Simulation summary

Si<sub>3</sub>N<sub>4</sub> (amorphous, surface NH<sub>2</sub>: 4.3 nm⁻², surface NH: 4.3 nm⁻²), etch step (*N)2(*NH)SiF + HF(g) → (*N)(*NH)SiF2 + *NH (HF breaking the Si-N back bond (to *N), with a neighbouring group of the surface as the proton's relay), reacting Si: initial d(Si-F) = 1.61 Å, d(Si-N) = 1.70, 1.78, 1.82 Å, 1.82 Å bond broken, 1.16 nm² supercell by r2SCAN+rVV10 (remark: its edge-sharing tetrahedra may be unusually reactive; one patch of a glass that a learned potential made; one site of one small amorphous model; the surface is metastable, as it has a lower form) → length of the newly formed Si–F bond in the product 1.60 Å, new N-H bond length in the product, shorter of two 1.01 Å, new N–H bond length in the final state, longer of the two 1.01 Å